Calculated properties

According to harmonic transition-state theory on rev-vdW-DF2, the reaction Ru(Me-amd)2* → Ru(Me-amd)* + Me-amd* on Ru/Si-terminated CsCl-type RuSi(110) (Me-amd: N,N'-dimethylacetamidinate) (remark: this method missed its lab check on barriers; the barrier may be far too high, as the path may not begin at the reactant's lowest pose) has a log10 of the forward rate constant in s⁻¹ (200 °C) of 2.4, a log10 of the forward rate constant in s⁻¹ (300 °C) of 4.5, a log10 of the forward rate constant in s⁻¹ (400 °C) of 5.9 and a log10 of the backward rate constant in s⁻¹ (300 °C, per site at unit coverages) of 8.5.
According to transition-state theory on rev-vdW-DF2//r²SCAN+rVV10, the reaction Hacac → acac* + H* (by O-H scission; Hacac = acetylacetone (enol)) on Pt (111), bare (in-plane cell area 1.07 nm², pressure of the gas 10 Pa) (remark: this method missed its lab check on sticking probabilities; its electronic state is in doubt) has a Arrhenius activation energy of the reaction from the adsorbed state (250 °C) of 0.57 eV, a log10 of the rate constant of the reaction from the adsorbed state in s⁻¹ (250 °C) of 9.3, a log10 of the reverse rate constant in s⁻¹ (250 °C) of 11.6 and a log10 of the reaction probability per collision (250 °C) of -0.3.